First-principles data

monoclinic Fe4O7 (space group C2/c, monoclinic)
functional: r2SCAN+U
shear modulus μ: 70 GPa
Young modulus: 178 GPa

tetragonal Co2GePt (space group I-4m2, tetragonal)
functional: r2SCAN meta-GGA
shear modulus μ: 53 GPa
Young modulus: 145 GPa